Simulation summary

ωB97M-V/SMD//B3LYP-D4 with no outer waters run on aqueous P2O7⁴⁻, singlet; ligand, in any protonation state: pyrophosphate finished: IAO charge on the most negative donor atom = -1.22 e